DFT results

Crystal & Symmetry & System & Functional & Remark & Result \\
\hline
Cd6HgTe7 & P1 & neutral H interstitial, 28-atom cell, from the pure elements & LDA & - & defect formation energy 1.33 eV \\
orthorhombic BaSr$_3$PBr$_5$ & Imm2 & - & HSE06 & - & mean distance from Ba to its 6 nearest neighbours 3.289 Å \\
NbAu2 & P6/mmm & Y substituting for Nb, 1 in 9 & AM05 & - & density of states within about 0.4 eV of the Fermi level 0.341 states/eV per atom \\
TiVN & P3m1 & - & PET-OMat-S (machine-learned potential) & without LO-TO splitting & top optical phonon 577 cm⁻¹ \\
triclinic Cu$_2$C$_3$S$_3$ & P$\bar{1}$ & Be-on-S substitution (Be$_\text{S}$) (site 1 of 3), 1/12 substitution & r²SCAN & - & lattice constant a 3.807 Å; lattice constant b 8.588 Å; lattice constant c 8.272 Å; mean distance from the doped site to its nearest neighbour 1.676 Å; change in volume per atom -0.243 % \\
orthorhombic WMo$_{11}$ & Immm & neutral Mo vacancy (V$_\text{Mo}$) (site 3 of 5), 24-atom simulation cell & LDA & - & density of states within about 0.4 eV of the Fermi level 0.703 states/eV per atom \\
monoclinic barium orthotitanate (Ba$_2$TiO$_4$) & P2$_1$/c & Bi-on-Ba substitution (Bi$_\text{Ba}$) (8-fold site), 1/8 substitution & optB88-vdW & doubtful: it includes the strain energy of another functional's geometry & substitution energy 6.27 eV \\
Mo5Ir4Rh & P4/mmm & - & PET-OMAD-S (machine-learned potential) & - & lowest optical phonon at the zone centre (negative if imaginary) 55.01 cm⁻¹ \\
tetragonal ScTiO & P4/nmm & W-on-Ti substitution (W$_\text{Ti}$), 1/8 substitution & PBEsol+U & - & density of states within about 0.4 eV of the Fermi level 0.739 states/eV per atom \\
trigonal Ti$_6$Bi$_2$N & P$\bar{3}$m1 & neutral H interstitial (H$_\text{i}$), 27-atom simulation cell & LDA & - & density of states within about 0.4 eV of the Fermi level 0.984 states/eV per atom \\
hexagonal In$_2$PAs (11$\bar{2}$0) & P$\bar{6}$m2 & film thickness 9.7 Å & HSE06 & doubtful & density of states within about 0.2 eV of the Fermi level 0.277 states/eV per atom \\
monoclinic In$_5$Al$_2$As$_6$Sb & Cm & neutral In-on-Al antisite defect (In$_\text{Al}$) (next to 4 As), vs. pure elements, 28 atoms/cell & HSE06 & doubtful: it includes the strain energy of another functional's geometry & defect formation energy 0.44 eV \\
hexagonal TiCoSi & P$\bar{6}$2m & Li-on-Co substitution (Li$_\text{Co}$), 1/9 substitution & SevenNet-l3i5 (machine-learned potential) & - & substitution energy 0.97 eV \\
tetragonal Mg$_3$Rh$_2$Cu (101) & P4/mmm & film thickness 11.9 Å & r²SCAN & - & surface energy 1.71 J/m² \\
orthorhombic Sr$_2$Ga$_3$ (001) & Cmcm & film thickness 8.6 Å & r²SCAN & - & surface energy 0.89 J/m² \\
KGeVCl6 & P312 & (11-20) surface, 6.5 Å film & r2SCAN+rVV10 & - & electron affinity 4.71 eV \\
half-Heusler MgNiSb & - & Ag-on-Mg substitution (Ag$_\text{Mg}$), 1/8 substitution & r²SCAN & - & substitution energy 1.39 eV \\
PtCu3 & I4/mmm & Pd substituting for Cu (site 2 of 2), 1 in 24 & HSE12s & - & density of states within about 0.4 eV of the Fermi level 0.240 states/eV per atom \\
NaLiMnIBr3 & P1 & - & r²SCAN & - & mean distance from Br to its 3 nearest neighbours 2.640 Å \\
Tl4CdHgSe4 & P2/m & - & GLLB-SC & - & hole mass (harmonic mean over directions) 1.450 m_e \\
tetragonal Ba$_3$Pb$_5$O$_8$ & I4mm & - & PBEsol+D3 & doubtful: it includes the strain energy of another functional's geometry & energy of mixing from PbO and BaO in the P4/nmm structure -26.19 meV/atom \\
Ti2TaAl9 & C2/m & (100) surface, 20.5 Å film & BEEF-vdW & doubtful: it includes the strain energy of another functional's geometry & surface energy 1.69 J/m² \\
TiCoNi$_2$Al$_2$ & - & thin film exposing the (010) face, film thickness ~12 Å, plane indexed on the ordered lattice, Si replacing the outermost Al atoms & HSE06 & - & density of states within about 0.2 eV of the Fermi level 0.405 states/eV per atom \\
orthorhombic distrontium cuprate (Sr$_2$CuO$_3$) & Immm & Cl-on-O substitution (Cl$_\text{O}$) (next to 2 Cu), 1/15 substitution & HSE06 & doubtful: the cells may be in different spin or electronic states, so their differences needn't come from the stated change & substitution energy 1.87 eV \\
orthorhombic Ta$_3$W$_2$C$_5$ & Immm & - & PBEsol & - & energy of formation -0.34 eV per atom \\
monoclinic In$_3$Al$_2$NP$_4$ (010) & Cm & film thickness 3.9 Å & r2SCAN+rVV10 & - & ionization potential 5.97 eV \\
rhombohedral SrHfP$_2$ & R3m & Te-on-P substitution (Te$_\text{P}$) (6-fold site), 1/14 substitution & LDA & - & density of states within about 0.4 eV of the Fermi level 0.228 states/eV per atom \\
HfPd$_3$ & - & thin film exposing the (0001) face, with a thickness of about 12 Å & TM & - & work function 4.97 eV \\
rhombohedral Ta$_3$W$_3$Mo & R3m & - & EAM (force field) & - & shear modulus (Hill average) 108.5 GPa; Young's modulus (Hill average) 284.4 GPa; elastic constant C11 401.6 GPa; elastic constant C12 178.8 GPa; elastic constant C13 169.3 GPa; elastic constant C33 411.2 GPa \\
monoclinic K$_2$PbGe$_2$Se$_4$ & C2/m & - & MACE-MPA-0 (machine-learned potential) & - & energy of formation -0.66 eV per atom \\
orthorhombic CsPb$_2$Cl$_5$ & Immm & neutral Cs vacancy (V$_\text{Cs}$), vs. pure elements, 32 atoms/cell & PBEsol & - & defect formation energy 4.77 eV \\
rhombohedral Fe$_2$Co$_3$ (0001) & R$\bar{3}$m & film thickness 10.1 Å & PBEsol & not the ground state & mean distance to the nearest neighbour 2.448 Å; distance between the film's outermost nuclei 8.063 Å; shortest distance between two atoms 2.445 Å \\